Q: What does CCSD(T)//ωB97X-D3(BJ) give for the gas-phase dissociative ionization e⁻ + Si2HCl5 → SiCl3⁺ + SiHCl2 + 2 e⁻ (parent molecule: pentachlorodisilane) (remark: not checked against measurements)?
A: The 0 K thermochemical limit for the reaction is 11.15 eV.